{"formula": "ordered HgS0.5Te0.5", "sg": "P-4m2", "xc": "MACE-MPA-0 (machine-learned potential)", "heat of formation [eV atom⁻¹]": -0.14}
{"formula": "GaAl2Bi3", "sg": "Imm2", "xc": "r2SCAN+rVV10", "heat of formation [eV atom⁻¹]": 0.03}
{"formula": "B6N5Sb", "sg": "P-62m", "xc": "rev-vdW-DF2", "heat of formation [eV atom⁻¹]": -0.39}
{"formula": "GeBiSbTe4", "sg": "R3m", "xc": "LDA", "heat of formation [eV atom⁻¹]": -0.12}